Al4As3P (P-43m) by HSE06 -> theoretical band gap 2.21 eV
monoclinic GeSi9 (Cm, no. 8), boron-for-silicon substitution (B(Si)) (site 6 of 9), doped with 3.7% boron by r2SCAN -> theoretical gap between filled and empty levels 0.000 eV